compound  symmetry  theory  result
Al₂Au₇Zn₂  Imm2  r²SCAN  mean Bader charge (Au) -0.72 e; mean Bader charge (Zn) 0.59 e; mean Bader charge (Al) 1.91 e
Cs₂O₇Tl₄  P3̄1m  r²SCAN  mean Bader charge (Cs) 0.84 e; mean Bader charge (Tl) 1.52 e; mean Bader charge (O) -1.11 e